{"compound": "gaseous bis(dimethylamino)silane (SiH2(NMe2)2)", "system": "Si atom (bonded to 2 H and 2 N), isolated molecule", "method": "r2SCAN ΔSCF on r2SCAN+rVV10 geometries", "vacuum-referenced Si 2p3/2 core-level binding energy calibrated against one experimental peak [eV]": 106.34, "Si 2p3/2 XPS peak shift in binding energy, referenced to Si with 4 bonded H neighbours in SiH4 vapour [eV]": -0.76, "initial-state contribution to the Si 2p3/2 core-level shift relative to Si bonded to 4 H in gas-phase SiH4 [eV]": -0.26, "final-state relaxation contribution to the Si 2p3/2 chemical shift from silicon bonded to 4 hydrogen atoms in the free SiH4 molecule [eV]": -0.50}
{"compound": "amorphous SiO2 with 4.1 OH groups/nm²", "system": "Si atom (in Cl3Si; bonded to 3 Cl, and to O of the surface) of the adsorbed product of the step O-H* + Si(nPr)Cl3 → O-SiCl3* + C3H8, areal coverage of 0.69 per square nanometer", "method": "HSE06 ΔSCF on r2SCAN+rVV10 geometries", "remark": "its lab check passed, but had no case like this; one small patch, and a learned potential made the glass; the surface is metastable, as it has a lower form; the product may have lower forms", "Si 2p3/2 core-level binding energy (CLBE, from the surface's pre-adsorption vacuum level, aligned to one measured peak) [eV]": 109.67, "ΔBE(Si 2p3/2) vs. the substrate peak [eV]": 0.76}
{"compound": "Cl–Si(100)(2×1) with one Si–Cl bond per dimer atom", "system": "surface Si atom (bonded to Cl and 2 Si, and to O of the adsorbate; 1.9 Å below the adsorbate-free surface's top heavy atom) beside reacted CF3COOH (inserted into a surface Si-Si bond), areal coverage of 0.85 per square nanometer", "method": "HSE06 ΔSCF on r2SCAN+rVV10 geometries", "remark": "other products may be lower", "Si 2p3/2 core-level binding energy (CLBE, from the surface's pre-adsorption vacuum level, aligned to one measured peak) [eV]": 106.72, "ΔBE(Si 2p3/2) vs. the substrate peak [eV]": 1.65}
{"compound": "clean C54 TiSi2(001) surface", "system": "surface Si atom (bonded to 2 Si and 4 Ti, and to W of the adsorbate; 0.2 Å below the adsorbate-free surface's top heavy atom; one of 2 alike) beside intact adsorbed WF6, areal coverage of 0.64 per square nanometer", "method": "RPBE ΔSCF on r2SCAN+rVV10 geometries", "remark": "its lab check passed, but had no case like this; the thin slab distorts; the surface is metastable, as it has a lower form; at best metastable, as a reacted form is lower", "silicon 2p3/2 electron binding energy below the Fermi level after calibration against a single experimental peak [eV]": 99.06, "ΔBE(Si 2p3/2) vs. the substrate peak [eV]": -0.02}
{"compound": "NiSi(010) (clean surface, Pnma indexing, b = shortest axis)", "system": "surface Si atom (bonded to 4 Ni, and to S of the adsorbate; level with the adsorbate-free surface's top heavy atom) beside reacted EtSH (split into C2H5S (on Si) and H (on Si)), areal coverage of 0.89 per square nanometer", "method": "PBEsol ΔSCF on r2SCAN+rVV10 geometries", "remark": "its lab check passed, but had no case like this; the thin slab distorts; the surface is metastable, as it has a lower form; other products may be lower", "silicon 2p3/2 electron binding energy below the Fermi level after calibration against a single experimental peak [eV]": 99.65, "ΔBE(Si 2p3/2) vs. the substrate peak [eV]": -0.11}
{"compound": "gaseous trisilane (Si3H8)", "system": "Si atom (bonded to 3 H and Si; one of 2 alike), isolated gas-phase molecule", "method": "HSE06 ΔSCF on r2SCAN+rVV10 geometries", "vacuum-referenced Si 2p3/2 core-level binding energy calibrated against one experimental peak [eV]": 106.46, "Si 2p3/2 XPS peak shift in binding energy, referenced to Si with 4 bonded H neighbours in SiH4 vapour [eV]": -0.64}
{"compound": "clean (100) surface of TiN", "system": "Si atom (bonded to 3 Cl, and to N of the surface) of intact adsorbed Si2Cl6, areal coverage of 0.86 per square nanometer", "method": "RPBE ΔSCF on r2SCAN+rVV10 geometries", "remark": "its lab check passed, but had no case like this; partly dissociated, with a bond stretched by over 18%", "silicon 2p3/2 electron binding energy below the Fermi level after calibration against a single experimental peak [eV]": 100.84}
{"compound": "clean Si-Co-Si trilayer-terminated CoSi2(111)", "system": "surface Si atom (bonded to 3 Co and 2 Si, and to Cl of the adsorbate; level with the adsorbate-free surface's top heavy atom) beside reacted SOCl2 (split into OS (on Co and Si) and 2 × Cl (on Co and Si)), areal coverage of 0.91 per square nanometer", "method": "PBEsol ΔSCF on r2SCAN+rVV10 geometries", "remark": "its lab check passed, but had no case like this; other products may be lower", "silicon 2p3/2 electron binding energy below the Fermi level after calibration against a single experimental peak [eV]": 99.63, "ΔBE(Si 2p3/2) vs. the substrate peak [eV]": 0.05}